amorphous InGaZnO4, O atom (neighbours Ga at 1.83 Å (which has 4 O), In at 2.11 Å (6 O), In at 2.18 Å (6 O), In at 2.27 Å (6 O)), defect-free, quenched sample 5, 1 eV broadening, energy scale calibrated to ZnO's measured peak / r²SCAN with a full core hole (remark: such values missed their lab check; a learned potential made the glass) / rising-edge energy at 0.25 Mb in the O K-edge absorption spectrum 532.52 eV / O K-edge XAS centroid (528–548 eV) 538.67 eV / O K-edge XAS peak position (1st of 2 peaks) 533.9 eV / O K-edge absorption peak energy (2nd of 2 peaks) 538.1 eV
amorphous oxide with a metal composition of In:Ga:Zn = 4:2:3, O atom (neighbours In at 2.08 Å (which has 5 O), In at 2.11 Å (6 O), In at 2.15 Å (5 O)), quenched structure 2, no defects, broadening of 1 eV, energy axis shifted so the ZnO peak matches experiment / r²SCAN with a full core hole (remark: such values missed their lab check; a learned potential made the glass) / rising-edge energy at 0.25 Mb in the O K-edge absorption spectrum 531.09 eV / O K-edge XAS centroid (528–548 eV) 538.44 eV / O K-edge XAS peak position (1st of 4 peaks) 532.6 eV / O K-edge absorption peak energy (2nd of 4 peaks) 535.3 eV / energy of the 3rd of 4 absorption maxima at the oxygen K edge 539.4 eV / location of the 4th of 4 maxima in the O K-edge absorption cross-section 544.9 eV
amorphous oxide of In and Zn in the atomic ratio 1:3, O atom (neighbours In at 2.13 Å (which has 6 O), In at 2.15 Å (6 O), In at 2.16 Å (6 O), Zn at 2.28 Å (3 O); 3.62 Å from the defect) at an O vacancy (charge 0; the missing O was bonded to 1 In and 3 Zn; nearest metals Zn at 1.7 Å, Zn at 1.9 Å, In at 2.2 Å, Zn at 2.4 Å and Zn at 3.1 Å), 1 eV smearing, energy calibration from the experimental ZnO peak position / r²SCAN with a full core hole (remark: such values missed their lab check; a learned potential made the glass; it may ionize in a larger cell) / rising-edge energy at 0.25 Mb in the O K-edge absorption spectrum 531.54 eV / O K-edge XAS centroid (528–548 eV) 538.17 eV / O K-edge XAS peak position (1st of 3 peaks) 533.9 eV / O K-edge absorption peak energy (2nd of 3 peaks) 538.1 eV / energy of the 3rd of 3 absorption maxima at the oxygen K edge 545.3 eV
amorphous oxide with a metal composition of In:Ga:Zn = 4:1:1, O atom (of a hydroxyl; neighbours In at 2.13 Å (which has 5 O), In at 2.25 Å (6 O), In at 2.53 Å (6 O); H at 0.978 Å; 0.98 Å from the defect) at interstitial H (charge +1; as a hydroxyl; nearest metals In at 2.4 Å, In at 2.6 Å, In at 2.7 Å, Zn at 2.7 Å and In at 3.1 Å), 1 eV smearing, energy calibration from the experimental ZnO peak position / r²SCAN with a full core hole (remark: such values missed their lab check; a learned potential made the glass) / rising-edge energy at 0.25 Mb in the O K-edge absorption spectrum 533.10 eV / O K-edge XAS centroid (528–548 eV) 539.20 eV / O K-edge XAS peak position (1st of 4 peaks) 535.0 eV / O K-edge absorption peak energy (2nd of 4 peaks) 538.4 eV / energy of the 3rd of 4 absorption maxima at the oxygen K edge 541.7 eV / location of the 4th of 4 maxima in the O K-edge absorption cross-section 545.8 eV